tetragonal In₃GaTe₄ (I422), +1.5% biaxial strain in the (110) plane by LDA → computed band gap 0.00 eV